compound; space group; case; theory; remark; result
the fourth transition state in the aqueous cleavage of the Si-O bond of SiF-O at a corner of the cage Si4O6, whose other corners bear H (a cluster model of SiO2) by H3PO4; -; "3 further explicit waters, etchant at 1 mol/L, associative path; at this point: Si-O breaks"; B3LYP-D4/C-PCM; -; "length of the Si–O bond to the leaving group 2.336 Å; magnitude of the imaginary wavenumber 78 cm⁻¹"
aqueous cleavage of the Ge-Ge bond of GeH3-GeH3 (a cluster model of germanium) by HF; -; direct mechanism with no adduct intermediate, 3 additional explicit waters, etchant concentration 1 mol/L; LC-ωPBE-D3(BJ)/SMD//B3LYP-D4; "this method missed its lab check; ωB97M-V's barriers for Ge and SiGe are far above those from measured etch rates"; "Gibbs free energy barrier at 25 °C (largest rise from the reactants or any preceding minimum) 167.4 kJ mol⁻¹; log₁₀(k_TST/s⁻¹) per bond (25 °C, [etchant] = 1 M) -16.5"
In-Ga-O in the amorphous phase (In:Ga at. ratio 1:1); -; "O atom (bonded to 1 In and 2 Ga; to 2 In and 2 Ga without the defect; 2.45 Å from the defect) at an O vacancy holding two H (charge +2; as one H on metal and a hydroxyl; the missing O was bonded to 1 In and 2 Ga; nearest metals In at 2.0 Å, Ga at 2.2 Å, Ga at 2.2 Å, Ga at 3.2 Å and In at 3.3 Å)"; r2SCAN; "such values missed their lab check; a learned potential made the glass; the structure isn't a minimum in HSE06"; "oxygen-17 quadrupolar coupling C_Q 3.85 MHz; η (EFG) 0.74"
cubic Cu; Fm-3m; C_i–S_Cu defect pair, 108-site supercell, pair distance 3.43 Å, no shared host neighbors, C coordinated to 6 Cu; r2SCAN; -; S off-site displacement 0.35 Å
vacant O site in amorphous In–Ga–Zn oxide (In:Ga:Zn = 1:4:1); -; N = 174 atoms, sample 6, E_F − E_CBM = 0, with respect to ½O2; r2SCAN; "a learned potential made the glass; not checked against measurements"; "min. E_f over sites (charge state +2) 2.87 eV; min. E_f over sites (charge state 0) 2.91 eV"
dissociation of adsorbed Ru(cyclo[CH2CHCHCHCHCH]) into Ru* and cyclo[CH2CHCHCHCHCH]* on Ru(10-11); -; -; harmonic transition-state theory on optB88-vdW//rev-vdW-DF2; "the same calculation in rev-vdW-DF2 missed its lab check on barriers; the barrier may be too low, as DFT didn't follow the whole path"; "log10(k_1/s⁻¹), forward step, T = 200 °C 6.7; log10(k_1/s⁻¹), forward step, T = 300 °C 7.8; log10(k_1/s⁻¹), forward step, T = 400 °C 8.6; log10 of the site-normalized backward rate constant in s⁻¹ at unit coverages, 300 °C 5.5"
(0001) surface of β-Si3N4 with NH2 and NH coverages of 6.0 and 6.0 nm⁻²; -; "Ru atom (in C5H5Ru; bonded to 5 C, and to 2 N of the surface) of the adsorbed product of the step N-H* + RuCp2 → N-Ru(C5H5)* + CpH, areal coverage of 0.67 per square nanometer"; HSE06 ΔSCF on r2SCAN+rVV10 geometries; "its lab check passed, but had no case like this; its calibration, in a metal, may not carry over; the product may have lower forms; less sure for a transition metal in a compound"; ruthenium 3d5/2 ionisation energy referred to the adsorbate-free surface's vacuum level after calibration against a single measured line 284.46 eV
bixbyite In2O3; Ia-3; N on O's site next to Si on In's site, charge 0, on the In site with 6 O at 2.13 to 2.23 Å, atom: N with 1 Si at 1.72 Å and 3 In at 2.20 to 2.22 Å, part of the defect; r2SCAN; -; N Bader charge q (ground state) -1.83 e
organosilica glass (SiCOH) with Si:CH3 = 3:1 (model composition Si30C10O55H30); -; one CO2 molecule, closest guest–host pair O···H at 2.35 Å, in one cell's bottleneck centred 2.36 Å from the nearest atom of the glass without the guest; r2SCAN+rVV10; "the glass is a bond-switching model; one of the path's saddles is unconfirmed, so the barrier may be too low"; "jump length across the barrier 3.3 Å; net displacement of the most displaced host atom in the barrier-crossing event 1.3 Å; diffusion barrier of that individual hop from its less stable site, with coarser settings 0.33 eV; migration energy E_m for that individual jump from its deeper side, computed with coarser settings 0.40 eV"
Cu2O(100) with 5.6 bridging OH per 100 Å² (model for the native oxide on copper); -; reaction Ru(EtCp)2 → Ru(EtCp)* + EtCp* (Ru(EtCp)2 = bis(ethylcyclopentadienyl)ruthenium), in-plane cell area 1.43 nm²; rev-vdW-DF2//r2SCAN+rVV10; not checked against measurements; E(adsorbed products) − E(separated reactants) 2.00 eV
In-Ga-Zn oxide (amorphous, 2:1:1 metal atomic ratio); -; "O atom (bonded to 3 In and 1 Zn; 3.24 Å from the defect) at an O vacancy (charge 0; the missing O was bonded to 2 In, 1 Ga and 1 Zn; nearest metals Ga at 1.7 Å, In at 2.0 Å, In at 2.2 Å, Zn at 2.2 Å and Zn at 3.1 Å)"; HSE06 on r2SCAN geometries; "such values missed their lab check; a learned potential made the glass; it may ionize in a larger cell"; oxygen-17 quadrupolar coupling C_Q 1.93 MHz
amorphous silicon oxycarbide with 9% C and without H, containing one interstitial Mo atom; -; ground-state site in each structural model, averaged over models; HSE06 on r2SCAN geometries; "not checked against measurements; the glass is a bond-switching model"; "triple donor level (+2/+3) above E_v 0.36 eV; double donor level (+1/+2) above E_v 2.23 eV; donor level (0/+1) above E_v 2.78 eV"
amorphous SiO2 with 4.1 OH/nm²; -; reaction O-H* + Si3H8 → O-SiH2(SiH3)* + SiH4, in-plane cell area 1.45 nm²; rev-vdW-DF2//r2SCAN+rVV10; "not checked against measurements; one patch of a glass that a learned potential made; the slab has a lower form"; "E(adsorbed products) − E(separated reactants) -1.19 eV; reaction energy from the separated reactants to the separated products -1.08 eV; by-product desorption energy 0.11 eV"
amorphous Ga-Zn oxide (Ga:Zn = 1:5); -; "O atom (bonded to 1 Ga and 2 Zn; 2.51 Å from the defect) at interstitial H (charge -1; as H on metal; nearest metals Zn at 1.6 Å, Zn at 1.8 Å, Zn at 2.6 Å, Ga at 2.9 Å and Zn at 3.2 Å)"; HSE06 on r2SCAN geometries; "such values missed their lab check; a learned potential made the glass; usually not the lowest form at this charge"; oxygen-17 quadrupolar coupling C_Q 4.71 MHz
Si; -; pair made of Fe in an interstitial position and H in an interstitial position (Fe(i)–H(i)), net spin moment: 2 μB for charge +1, 3 μB for charge 0, metastable defect configuration for charge 0; HISS; -; "mass-weighted atomic displacement between the relaxed +1 and 0 charge states 2.59 amu^½ Å; max. atomic displacement, +1/0 0.75 Å"
cyclic adsorbate cyclo[C(CH2CH3)CH2CH2CH2CH2CH] on a Mo(111) slab; -; -; r2SCAN+rVV10//rev-vdW-DF2; the same calculation in rev-vdW-DF2 missed its lab check on binding energies; "Gibbs free energy change on adsorption (harmonic) at 200 °C and 10 Pa -0.45 eV; Gibbs free energy change on adsorption (harmonic) at 300 °C and 10 Pa -0.15 eV; Gibbs free energy change on adsorption (harmonic) at 400 °C and 10 Pa 0.14 eV"
gaseous Ru(Me-amd)2; -; name: bis(N,N'-dimethylacetamidinato)ruthenium; r2SCAN-D4//ωB97X-D3(BJ); "not checked against measurements; a ground state's spin is unsure"; adiabatic ionisation potential (AIP) 5.94 eV
amorphous HfO2 with 6.7 OH/nm²; -; "reaction [C6H5S]* + HfCp(NMe2)3 → NMe2* + [C6H5S]Hf(C5H5)(NMe2)2 (HfCp(NMe2)3 = (cyclopentadienyl)tris(dimethylamido)hafnium) at a full inhibitor layer of benzenethiol (bound by PhSH + OH* → C6H5S* + H2O; 4.2 per nm²), less one molecule per cell,, in-plane cell area 1.19 nm²"; ωB97M-V//r2SCAN+rVV10; "not checked against measurements; from a constrained structure, not a true saddle; one patch of a glass that a learned potential made"; "saddle-point energy relative to the isolated reactants 0.42 eV; ΔE‡ (from the adsorbed state) 1.52 eV"
amorphous InGaZnO4; -; "O atom (bonded to 1 In, 1 Ga and 1 Zn; 3.60 Å from the defect) at an O vacancy (charge +2; the missing O was bonded to 1 In, 1 Ga and 1 Zn; nearest metals Ga at 2.1 Å, Zn at 2.1 Å, In at 2.5 Å, Ga at 3.0 Å and Zn at 3.4 Å)"; HSE06 on r2SCAN geometries; "such values missed their lab check; a learned potential made the glass"; oxygen-17 quadrupolar coupling C_Q 5.75 MHz
P42/nmc tetragonal ZrO2 containing 12.5% lutetium and 12.5% tantalum on the metal sites; -; relaxed lattice parameters and positions (zero stress), one Zr24Lu4Ta4O64 SQS, no configurational averaging; PBEsol; the same calculation in r2SCAN+rVV10 missed its lab check; "⟨ε^S⟩, static relative permittivity 38.8; lowest principal static dielectric constant at constant strain 24.3; intermediate principal value of the clamped static dielectric tensor 45.7; maximum principal value of the clamped static dielectric tensor (constant strain) 46.5"
reaction SiH3SiHSiH3* → SiH3SiH* + SiH3* on Si-terminated IrSi(011) (axes b < a < c); -; -; rev-vdW-DF2; "this method missed its lab check; an adsorbate has partly split"; forward barrier E_a,fwd, referenced to the adsorbed reactant 0.44 eV
ZrCp(NMe2)3 adsorbed on bare NiSi(010), in the setting Pnma, whose b is the shortest axis; -; coverage 0.44 × 10¹⁴ cm⁻², molecular state; rev-vdW-DF2; "not checked against measurements; the thin slab distorts; the surface is metastable, as it has a lower form"; E_ad (negative values indicate attraction to the surface) -2.25 eV
wurtzite AlN with Sr on 12.5% of the cation sites and Ti on 12.5% of the cation sites; -; stress-free, one quasi-random Al36Sr6Ti6N48 cell, single domain; r2SCAN; not checked against measurements; "piezoelectric stress coefficient e33 1.21 C m⁻²; piezoelectric stress coefficient e31 -0.41 C m⁻²; piezoelectric stress coefficient e15 -0.31 C m⁻²; piezoelectric stress constant e31,f of a clamped thin film -0.87 C m⁻²"
an extra La atom in amorphous Ta50Si20N30; -; relaxed from the largest voids, mean over sites; RPBE on r2SCAN geometries; "the same calculation in r2SCAN missed its lab check; a learned potential made the glass; some hops end in hardly any well; single hops understate the barrier to diffusion"; "smallest single-jump activation barrier 1.25 eV; solution energy at the transition state of the lowest-barrier hop (bulk La reference) 2.32 eV"
HfO2:Mg (Pca2₁, 3.12% cation-site substitution, 1.56% of O sites vacant for charge balance); -; (001) film, ε_xx = ε_yy = +2%, single SQS cell (Hf31MgO63); PBEsol; not checked against measurements; "⟨ε^S⟩, static relative permittivity 24.5; ε_⊥ (static, normal to the film plane, fixed strain) 24.7; mean optical dielectric constant 5.04; static dielectric constant along the long a axis at fixed strain 21.1; clamped static relative permittivity along b 27.8; ε_33^S (static, polar axis c) 24.7"
gas-phase dissociative ionization e⁻ + tBuNHNH2 → NHtBu + NH2⁺ + 2 e⁻; -; parent molecule: tert-butylhydrazine; ωB97M-V//ωB97X-D3(BJ); -; E_th (thermochemical, 0 K) 13.84 eV
Rh(111) with 6.0×10¹⁴ Cl/cm² on its terrace; -; etch step *RhCl + *Cl → RhCl2(g) (the Rh is an adatom, and takes Cl from the terrace), 0.99 nm² slab cell; rev-vdW-DF2//r2SCAN+rVV10; "not checked against measurements; its electronic state is in doubt; other bonds change too; r2SCAN+rVV10's magnetism here may be an artefact; the open-shell product is less sure"; "E_des of the gaseous product 3.16 eV; desorption energy of the gaseous product from its lowest adsorbed form found 3.95 eV"
amorphous Al2O3 with 7.2 OH groups/nm²; -; "surface O atom (bonded to H and Al, and to Ga of the adsorbate; level with the adsorbate-free surface's top heavy atom) beside intact adsorbed GaMe3, areal coverage of 0.90 per square nanometer"; r2SCAN+rVV10; "one small patch, and a learned potential made the glass; the surface is metastable, as it has a lower form; a bond of the surface opens"; "length of the O–H bond 0.96 Å; length of the O–Al bond 1.78 Å; surface–adsorbate O–Ga bond length 2.06 Å"
gas-phase dissociative electron attachment e⁻ + Ru(cod)(CO) → Ru(cod)⁻ + CO; -; cod: 1,5-cyclooctadiene; B2GP-PLYP-D3(BJ)//ωB97X-D3(BJ); not checked against measurements; E_th (thermochemical, 0 K) 1.81 eV
Si–N bond cleavage by aqueous H2PO4⁻ in the silicon nitride cluster model SiF3-NHSiH3; -; 3 additional explicit waters, etchant concentration 1 mol/L, associative mechanism, alternative to the lowest-energy path located; ωB97M-V/C-PCM//B3LYP-D4; "this method missed its lab check; ωB97M-V's Si-N barriers are far below those from measured etch rates"; Gibbs free energy barrier at 25 °C (largest rise from the reactants or any preceding minimum) 48.7 kJ mol⁻¹
an O vacancy near the interface of SiO2 on GaN(1-100); -; 2.2 Å into the amorphous SiO2 from interface 2, at a site bonded to 2 Si; TASK; "one site in one model; shallow levels aren't counted"; "q(E_F = E_VBM), GaN 2 e; charge state with the lowest formation energy for E_F at the CBM of GaN 0.00 e"
perovskite SrSnO3; -; (111) film at +2% biaxial strain, space group P21/c, pseudocubic axes a ≤ b ≤ c; PBEsol; the same calculation in PBEsol on the r2SCAN+rVV10 structure missed its lab check; "ion-clamped dielectric constant in the a direction 4.62; ε_∞ along b 4.62; clamped-ion dielectric constant in the c direction 4.61"